DFT-r2SCAN run on 4H-SiC in P63mc, interstitial Cl finished: closest chlorine–carbon distance, charge state +1 = 1.68 Å, closest chlorine–carbon distance, charge state 0 = 1.68 Å, closest chlorine–carbon distance, charge state -1 = 1.70 Å
r2SCAN-D4//ωB97X-D3(BJ) run on the gas-phase dissociative ionization e⁻ + Fe(C4H6)(CO) → Fe(C4H6)⁺ + CO + 2 e⁻, ligand: butadiene (remark: not checked against measurements) finished: thermodynamic threshold energy at 0 K = 8.80 eV
HISS run on N on O's site in amorphous In-Ga-Zn oxide (In:Ga:Zn = 2:1:2), at an O site originally bonded to Zn at 2.03 Å, Zn at 2.08 Å, In at 2.11 Å, In at 2.25 Å, Fermi level at the conduction band minimum, against ½N2 and ½O2 (remark: a learned potential made the glass; not checked against measurements, and a related check on crystals missed; a single hole may be bound too weakly; one site in one model) finished: E_f (q = 0) = 4.71 eV
LC-ωPBE-D3(BJ)/SMD//B3LYP-D4 run on Si–O bond-breaking reaction of HF with the gallium silicate cluster Si(OH)3-OGa(OH)2(H2O) in water, microsolvated by 3 extra waters, 1 mol/L etchant, associative route (remark: this method missed its lab check; the metal has fewer neighbors than in many solids, so may react far more easily than its film; the metal may hold too few waters; forms with a further bridge, which can be much lower, were left out) finished: ΔG‡ at 25 °C (maximum rise in G from the reactants or any prior minimum) = 50.8 kJ mol⁻¹, log₁₀(k_TST/s⁻¹) per bond (25 °C, [etchant] = 1 M) = 3.9
ωB97M-V//r2SCAN+rVV10 run on hydroxylated (101) surface of α-cristobalite SiO2, 4.9 OH nm⁻², all single silanols, reaction O-Hf(MeCp)2(OMe)* + H2O + H2O → O-Hf(MeCp)2(OH)* + MeOH + H2O (co-reactant's ligand exchange; following O-H* + Hf(MeCp)2Me(OMe) → O-Hf(MeCp)2(OMe)* + CH4; the grafted Hf is bonded to one O of the surface), in-plane supercell area 1.63 nm² (remark: not checked against measurements) finished: coadsorption energy of the two molecules prior to reaction (negative when bound) = -1.14 eV, overall reaction energy, from separated reactants to separated products = 0.36 eV, reaction energy ΔE, separated reactants → separated products, at the most favorable site found = -0.03 eV, energy of the adsorbed products relative to the separated reactants, before desorption = -0.45 eV, total desorption energy for the two gaseous byproducts = 0.81 eV
DFT-HSE06 run on near-interface N vacancy in SiO2/Si3N4, site in the amorphous SiO2 film, 1.1 Å off interface 1, CN = 3 (Si) (remark: one site in one model; the defect moves or rebonds away from this site) finished: total spin moment in charge state +1 = 0.00 Bohr magnetons, R_min(Si-Si) across the vacancy (charge +1) = 2.93 Å
DFT-r2SCAN run on Al1 Zr1 in Cmcm, orthorhombic, Cl(i) center (remark: not checked against measurements) finished: relative formation energy of Cl (most stable site = 0) under extreme Zr-rich conditions, at which a native defect forms at no energy cost = 1.40 eV, relative formation energy of Cl (most stable site = 0) under extreme Al-rich conditions, at which a native defect forms at no energy cost = 0.06 eV, formation energy relative to the most stable Cl site, at the midpoint of the chemical potential range = 0.73 eV
harmonic transition-state theory on rev-vdW-DF2 run on reaction SiCl4* → SiCl3* + Cl* on Si-terminated tetragonal MoSi2(112) precovered with 3.2 CH per nm², slab cell with a surface area of 1.24 nm² (remark: this method missed its lab check on clean surfaces' barriers; the saddle is mainly another motion than the bond's breaking) finished: log10(k1/s⁻¹), forward step, T = 200 °C = 8.5, log10(k1/s⁻¹), forward step, T = 300 °C = 9.2, log10(k1/s⁻¹), forward step, T = 400 °C = 9.6, base-10 logarithm of the per-site reverse rate constant in s⁻¹ at 300 °C and unit coverages = -6.9, log10 of the probability of reaction per impinging gas molecule at 300 °C, provided the layer does not block it = -2.8
scalar-relativistic r2SCAN run on isolated Sc⁰–Nb⁰ atom pair, pair potential normalized to the Coulomb repulsion of the bare nuclei, lowest electronic state obtained (remark: not checked against measurements) finished: screening function φ(2 Å) = -0.000272
r2SCAN on rescaled PBEsol geometries run on Co in P63/mmc, hexagonal, (0001) cleavage through a layer of substitutional Li on Co sites, Γ_Li = 4.78 nm⁻² (1 per 4 primitive 2D cells), cell charge q = 0, cleaved between atomic planes spaced by 1.98 Å (remark: not checked against measurements) finished: change in work of separation per Li solute atom vs. the undoped crystal, without surface relaxation = -0.42 eV, critical cleavage stress σc for rigid separation, estimated at the PBEsol peak-stress opening = 31.0 GPa, relative change in cohesive strength vs. the pure crystal (estimated at the separation where the PBEsol traction peaks) = -10.7 %
HSE06 on r2SCAN geometries run on amorphous In-Ga-O with In:Ga = 1:1, H atom (of a hydroxyl; nearest O at 0.989 and 1.61 Å; its O has In at 2.11 Å (which has 5 O), In at 2.12 Å (6 O)) at interstitial H (charge -1; as a hydroxyl; nearest metals Ga at 2.6 Å, In at 2.6 Å, In at 2.6 Å, In at 2.7 Å and In at 3.2 Å) (remark: such values missed their lab check, which had only other elements; a learned potential made the glass; it may ionize in a larger cell; metals trap two of the electrons, and in HSE06 such forms are almost never as stable as charge +1) finished: ²H quadrupole coupling constant C_Q = 0.213 MHz, electric-field-gradient (EFG) asymmetry η = 0.06
HSE06-D3(BJ)//r2SCAN+rVV10 run on La2O3 (bulk) in P-3m1, etch reaction 1/2 La2O3(s) + 3 CH3OH(g) → La(OCH3)3(g) + 1.5 H2O(g) (remark: only r2SCAN+rVV10 has a lab check's verdict) finished: overall energy of reaction per atom etched = 2.51 eV
DFT-HSE06 run on H_i in a-In-Zn-O (In:Zn = 5:1) (remark: a learned potential made the glass; not checked against measurements; the RPA puts such levels lower in energy) finished: inter-sample SD of the (+1/-1) defect transition level from each charge state's minimum-energy site (non-hydride configurations excluded at q = -1) = 0.07 eV
optB88-vdW//r2SCAN+rVV10 run on bare Ru(0001) surface, reaction Hf(OtBu)4 → Hf(OtBu)3* + OtBu* (Hf(OtBu)4 = tetrakis(tert-butoxo)hafnium) at a full inhibitor layer of 3-hexyne (bound by hexyne → C6H9* + ½ H2; 3.2 per nm²), less one molecule per cell,, in-plane cell area 1.57 nm² (remark: not checked against measurements; from a constrained structure, not a true saddle; the inhibitors move aside, over an unknown barrier) finished: ΔE‡ relative to the separated reactants = 2.23 eV, ETS − EIS, with the adsorbed state as initial state (IS) = 3.36 eV, ΔETS = ETS(with inhibitor) − ETS(without inhibitor), best site on each surface = 4.16 eV
DFT-r2SCAN run on Si, B(Si)-O(i) associate, charge -1, C1 but nearly Cs symmetry, atom: the defect's O, with 2 Si as neighbours finished: Einstein frequency along the stiffest axis (all other atoms fixed) = 1040 1/cm, middle principal Einstein frequency of the atom with the rest of the lattice held fixed = 155 1/cm, single-atom vibrational frequency in the softest direction with all other atoms frozen = 125 1/cm
optB88-vdW//rev-vdW-DF2 run on adsorbed NO on the Si-terminated (112) surface of tetragonal WSi2, slab cell with a surface area of 1.24 nm² (remark: not checked against measurements) finished: average E_ads at 0.8 adsorbates/nm², negative for exothermic adsorption = -2.71 eV
ωB97M-V/C-PCM//B3LYP-D4 run on silicon nitride wet-etch step in which aqueous HF with acetic acid breaks the Si-N bond of the model cluster Si(NHSiH3)2(OH)-NHSiH3, 3 extra explicit H2O, [preassociated etchant] = 1 M, associative mechanism (remark: this method missed its lab check; the change with temperature is unreliable; ωB97M-V's Si-N barriers are far below those from measured etch rates) finished: log10(k_Eyring/s⁻¹) per bond at 80 °C with 1 mol/L pre-associated etchant = 4.8
detailed balance with unit sticking on optB88-vdW//rev-vdW-DF2 run on CH3NHCCH adsorbed on Al/Co-terminated CoAl(110) (remark: the same calculation in rev-vdW-DF2 missed its lab check on binding energies) finished: lg(k_des/s⁻¹) at T = 200 °C = -15.1, lg(k_des/s⁻¹) at T = 300 °C = -9.3, lg(k_des/s⁻¹) at T = 400 °C = -5.3
PW6B95-D3(BJ)//ωB97X-D3(BJ) run on the reactant complex of the gas-phase abstraction Ni(tmeda)Cl2 + H → Ni(tmeda)Cl + HCl, doublet; tmeda: tetramethylethylenediamine (remark: not checked against measurements) finished: enthalpy change from the free reactants at 298 K = -103.4 kJ mol⁻¹
optB88-vdW//rev-vdW-DF2 run on reaction SiCl* → Cl* + Si* on Si/Ti-terminated Ti5Si3(0001) (remark: the same calculation in rev-vdW-DF2 missed its lab check; the program warned about an electronic state; the barrier may be too low, as DFT didn't follow the whole path) finished: ETS − EIS, with the adsorbed reactant as initial state = 0.03 eV
PBEsol (partly with r2SCAN force constants) + T-matrix and Boltzmann transport run on C in Fd-3m, Li on C's site, charge +1, 2 unpaired electrons, Li relaxed off the site, no free-carrier scattering, 1e20 defects/cm³ (remark: the same calculation in r2SCAN missed its lab check on dopants that give free carriers; leaves out scattering by the defect's spin or reorientation; from a small supercell, whose images affect the defect strongly; rough, as a distortion around the defect is nearly unstable) finished: LTC at 300 K with a 20 nm boundary MFP = 61.9 W/(m·K), LTC at 300 K with a 100 nm boundary MFP = 157 W/(m·K), LTC at 300 K with a 1000 nm boundary MFP = 300 W/(m·K)
r2SCAN+rVV10 run on wurtzite AlN with In on 16.7% of the cation sites and Y on 16.7% of the cation sites, stress-free, one quasi-random Al32In8Y8N48 cell finished: density = 4.488 g cm⁻³, effective polar-mode frequency perpendicular to the c-axis = 562 1/cm, effective polar phonon frequency along c = 500 1/cm
RPBE//rev-vdW-DF2 run on reaction SiC* → C* + Si* on Ni-terminated δ-Ni2Si(100) (axes b < a < c) (remark: not checked against measurements; the surface itself rearranges) finished: ΔE of reaction with adsorbates at infinite separation = -0.15 eV
r2SCAN+rVV10 run on fluorosilicate glass (SiOF) with 7% F (modelled as Si36F8O68), reaction Si-F + H2 → Si-H + HF of one molecule with one Si-F bond, at one 1.58 Å bond picked as typical, with the attacked Si bonded to F at 1.58, O at 1.61, O at 1.61 and O at 1.61 Å, and the leaving F to 1 Si (remark: barely checked against measurements; the glass is a bond-switching model; probably about 0.2 eV too low, to judge by coupled cluster on molecules) finished: transition state energy ETS (referenced to the free gas and pristine glass) = 2.58 eV, barrier to reaction from the molecule's energetically most favourable state beside the bond = 2.70 eV
r2SCAN+rVV10 run on vacancy-compensated Al-doped Pca2₁ HfO2, Al on 6.25% of cation sites and vacancies on 1.56% of O sites, (001) film, -2% biaxial strain, one Hf30Al2O63 SQS finished: effective coordination number (ECN) of Al = 5.3, average first-shell bond length of Al = 1.913 Å, effective coordination number (ECN) of Hf = 6.7, average first-shell bond length of Hf = 2.111 Å, effective coordination number (ECN) of O = 3.4, average first-shell bond length of O = 2.095 Å
DFT-HSE06 run on zinc-blende BN, C(B)-V(B) associate, energetically preferred configuration in each charge state (remark: not checked against measurements) finished: (2−/1−) level relative to the valence band maximum = 2.95 eV, pressure derivative of the (-1/-2) level position above the valence-band maximum = 6 meV/GPa, pressure coefficient of the energy separation from the (-1/-2) level up to the CBM = -3 meV/GPa
DFT-r2SCAN run on Cd1 Te1 in F-43m, cubic, (111)[1-10] shear loading, all other σij = 0 finished: true shear stress at a shear strain of 1.4% = 0.15 GPa, true shear stress at a shear strain of 3.5% = 0.37 GPa, true shear stress at a shear strain of 7% = 0.71 GPa, true shear stress at a shear strain of 10.5% = 1.03 GPa, true shear stress at a shear strain of 14% = 1.32 GPa, true shear stress at a shear strain of 17.5% = 1.55 GPa
r2SCAN on r2SCAN+rVV10 geometries run on clean (110)-oriented InP surface, C atom (bonded to O and 2 C; one of 2 alike) of intact adsorbed acetylacetone (enol), surface concentration Γ = 0.68 nm⁻² (remark: less sure, as electrons probably drifted into a level that the hole pulls down) finished: Bader charge of C with the core hole (hole charge included) = -0.39 e, ΔN_Bader of the adsorbate (core-hole state minus ground state, overestimates charge transfer) = 0.59
DFT-PBEsol run on wurtzite GaN with 8.33% Zn and 8.33% Si on the cation sublattice, zero stress, one Ga40Zn4Si4N48 special quasirandom structure (SQS), single-domain (remark: not checked against measurements) finished: elastic stiffness C11 = 339 GPa, elastic stiffness C12 = 128 GPa, elastic stiffness C13 = 95 GPa, elastic stiffness C33 = 373 GPa, elastic stiffness C44 = 90 GPa
rev-vdW-DF2 run on *CH2CO + *O → *CHCO + *OH on W(110) finished: transition-state C–H bond length for the bond being broken = 1.52 Å, TS H···O distance (bond formation) = 1.29 Å, abs(ν_imag) at the TS, rigid slab = 1503 1/cm, net Bader charge of the adsorbate at the transition state = -2.21 e, ZPE correction to Ea,fwd = -0.18 eV
r2SCAN on HSE06 geometries run on Mg1 O1, C(O) center, charge +2, spin 1, about C2v symmetry, nucleus: O with 6 Mg at 1.92 to 2.16 Å, 3.11 Å from the atom with the most spin, mean of 2 alike (remark: this charge is never the stable one; in a test radical the isotropic part was over 25% off the all-electron value) finished: isotropic part of the ¹⁷O hyperfine tensor = -3.94 MHz, anisotropic ¹⁷O hyperfine coupling constant b (A∥ = a + 2b) = -2.15 MHz
scalar-relativistic r2SCAN run on an isolated pair of neutral Ag and W atoms, lowest electronic state found, relative to the separate atoms (remark: not checked against measurements) finished: interaction energy at a separation of 0.4 Å = 7801.2 eV, interaction energy at a separation of 0.45 Å = 5386.7 eV, interaction energy at a separation of 0.5 Å = 3807.8 eV, interaction energy at a separation of 0.6 Å = 2054.9 eV, interaction energy at a separation of 0.7 Å = 1175.2 eV, interaction energy at a separation of 0.8 Å = 685.0 eV